Al replacing W at the (114)[1$\bar{1}$0] STGB in C11b WSi$_{2}$, one solute atom per 0.82 nm² by RPBE (remark: not checked against measurements) -> segregation energy from a substitutional site in bulk WSi2 (negative if bound) (most stable site) -1.62 eV
Ni substituting for W at the coincidence interface of tetragonal WSi2(110) with Ti-terminated TiN(111), one solute atom per 0.71 nm², matched at 4:9 surface cells, rotated by 0.2°, TiN strained by 1.2% and 0.4% by RPBE (remark: not checked against measurements; an idealized interface, with no sites tried inside the TiN) -> segregation energy from a substitutional site in bulk WSi2 (negative if bound) (most stable site) -2.07 eV